Simulation summary

crystal & system & functional & remark & net Rh growth per cycle (200 °C) [atoms/nm²] & net Rh growth per cycle (300 °C) [atoms/nm²] & net Rh growth per cycle (400 °C) [atoms/nm²] \\
\hline
thermal ALD of Rh on Rh(111) from Rh(C2H4)2(acac), then (CH3)2NNH2 & doses: 10 Pa for 2 s then 100 Pa for 10 s, with 5 s purges, acac: acetylacetonate & a mean-field microkinetic model on rev-vdW-DF2 (worse than guessing on published processes) & this model missed its lab check; the model has no sink for the precursor's carbon, so any that stays limits growth; self-limited growth, with solid C favoured & 0.22 & 2.3 & 3.4 \\